Calculations on Sr₂(CN₂)Cl₂ (space group C2/m) (at a temperature of 300 K) with r²SCAN yield a median free path of the heat carriers of 21 nm, a median group velocity v_g of the heat carriers of 2.3 km/s and a τ_median of heat-conducting phonons of 7.8 ps.
Calculations on MgZnO2 (space group P3m1) with r²SCAN yield an elastic modulus c11 of 208 GPa, an elastic modulus c12 of 116 GPa, an elastic modulus c13 of 102 GPa, an elastic modulus c33 of 180 GPa, an elastic modulus c44 of 47.0 GPa and an elastic modulus c14 of -1.1 GPa.
Calculations on CaAl2C2 (space group P-3m1) with HSE06 + SOC yield an intrinsic Seebeck coefficient at 900 K of -382 μV K⁻¹.
With r²SCAN + SOC, we obtain for positive charge carriers (holes) in barium silver bismuth selenide (BaAgBiSe₃) (space group P2₁/m) (remark: The undoped crystal's own electrons and holes change the coefficient by 10 μV/K or more up to 10¹⁸ per cm³ at 600 K and up to 10¹⁹ at 900 K, and the second set's often at heavier doping and lower temperature too. Those values, of which some even have their sign reversed, hang on the gap, and on giving electrons and holes the same relaxation time. r2SCAN usually makes a gap too narrow. HSE06 gives these bands a gap of 1.00 eV) a Seebeck coefficient (1e+18 cm⁻³ doping, 300 K) of 601 μV K⁻¹, a Seebeck coefficient (1e+19 cm⁻³ doping, 300 K) of 403 μV K⁻¹, a Seebeck coefficient (1e+20 cm⁻³ doping, 300 K) of 206 μV K⁻¹ and a Seebeck coefficient (1e+21 cm⁻³ doping, 300 K) of 20 μV K⁻¹.
With r²SCAN+U, we obtain for barium yttrium manganese oxide (BaYMn₂O₅) (space group P4/nmm) an average phonon frequency of the Ba atoms of 96 cm-1, an average phonon frequency of the Y atoms of 162 cm-1, an average phonon frequency of the Mn atoms of 263 cm-1 and an average phonon frequency of the O atoms of 356 cm-1.
Calculations on Cs4Au6S5 (space group P31m) with r²SCAN and r²SCAN+rVV10 (remark: signs depend on the cell's orientation) yield an electronic contribution to the Pockels coefficient r33 of -2.28 pm/V, an electronic contribution to the Pockels coefficient r13 of 0.39 pm/V, an electronic contribution to the Pockels coefficient r11 of 0.10 pm/V and an electronic contribution to the Pockels coefficient r51 of 0.49 pm/V.
With r²SCAN, we obtain for NbGe2 (space group P6222) (at 600 K) a median free path of the heat carriers of 18 nm, a median group velocity v_g of the heat carriers of 3.1 km/s and a τ_median of heat-conducting phonons of 5.8 ps.
Calculations on strontium copper manganese oxide (SrCu₃Mn₄O₁₂) (space group Im3̄) (at a temperature of 300 K) with r²SCAN+U yield a lattice thermal conductivity (k_L) of 19 W/(m K), a lattice thermal conductivity without isotope scattering of 19 W/(m K), a κ_L at 100 nm grain size of 9.7 W/(m K), a lattice contribution to the thermal diffusivity of 5.6 mm²/s, a ρc_v of 3.30 MJ/(m³ K) and a heat-capacity-weighted anharmonic phonon linewidth as a percentage of frequency of 0.95.
Calculations on potassium strontium plutonium fluoride (KSrPuF₆) (space group P3̄1c) with r²SCAN yield a magnetic polarization J of 0.33 T.
Calculations on SrCu(SeO3)2 (space group C2/c) (at 600 K) with r²SCAN yield a cutoff frequency for 50% of the phonon heat transport in 100 nm grains of 57 cm-1 and a cutoff frequency for 90% of the phonon heat transport in 100 nm grains of 231 cm-1.
Calculations on BaGaTeO₆ (space group P3̄1c) with r²SCAN yield a computed E_gap with SO coupling of 0.00 eV.
With r²SCAN, we obtain for calcium indium phosphide (Ca₃In₂P₄) (space group Pnnm) (at a temperature of 600 K) a cutoff frequency for 50% of the phonon heat transport in 100 nm grains of 51 cm-1 and a cutoff frequency for 90% of the phonon heat transport in 100 nm grains of 218 cm-1.